Calculated properties

With DFT-PBE, we obtain for wurtzite silicon carbide (started as wurtzite) a total energy with respect to the R3m structure of 3.40 meV/atom.